Calculated properties

We ran r2SCAN on a neutral Ge vacancy in HfCoGe in P4/nmm (24-atom cell) and found that its average outward relaxation of the first-neighbor shell around the defect is -0.028 angstrom and its maximum atomic displacement in the host lattice is 0.199 angstrom.

We ran HSE06 on a substitutional Pb impurity at the Cu site in tetragonal ZnCu₂GeTe₄ in No. 121 (1-in-8 replacement) (remark: doubtful: it includes the strain energy of another functional's geometry) and found that its substitutional energy is 1.62 eV.

We ran GW (G₀W₀@r²SCAN) on a neutral Br monovacancy in monoclinic HgC₄N₂H₄Br₂ in No. 12 (supercell size: 26 atoms) (remark: doubtful) and found that its calculated largest eigenvalue gap in the neighborhood of the Fermi level is 1.885 eV.

We ran WC on the (110) facet of monoclinic Tl₂TeCl₂Br₄ in No. 12 (film 11.9 angstroms in thickness) and found that its VBM depth below vacuum is 6.56 eV.

When a two-dimensional (2D) nanosheet of orthorhombic ReMoSe₄ in No. 59 (4L) is calculated with HISS, the calculated band-gap energy is 0.00 eV.

When Mo2Re2S5TeSe2 in Pm is calculated with HSE06+D3(BJ), the calculated band-gap energy is 0.00 eV.

When Ba3SrNb2O9 in P-3m1 is calculated with r2SCAN, the D_calc is 5.853 g cm⁻³, the mean nearest-neighbour distance is 2.173 angstrom, the a is 5.958 angstrom and the average bond length from Nb to its 6 closest atoms is 2.020 angstrom.

When the (001) facet of gamma-MnO₂ in No. 12 (film 10.5 angstroms in thickness) is calculated with PBEsol (remark: not the ground state), the highest spin magnetic moment among all atomic sites is 2.588 μ_B.

When the (11-20) facet of rhombohedral WB₂ in No. 166 (film 7.5 angstroms in thickness) is calculated with r2SCAN, the electronic density of states near the Fermi level (within about 0.2 eV) is 0.429 states/eV per atom.

We ran SevenNet-0 (machine-learned potential) on the (110) surface of FeNi3P2 in C2/c (13.5 Å film) and found that its surface energy is 1.21 J m⁻².

When a substitutional S impurity at the Se site in tetragonal Ir₂ZnSe₄ in No. 141 (1-in-16 replacement) is calculated with HSE06, the calculated largest eigenvalue gap in the neighborhood of the Fermi level is 1.646 eV and the calculated E_LUMO − E_HOMO is 1.646 eV.

We ran r2SCAN on monoclinic LaLi₃At₆ in No. 5 and found that its a is 7.799 angstrom, its unit-cell edge length b is 13.62 angstrom and its c is 7.793 angstrom.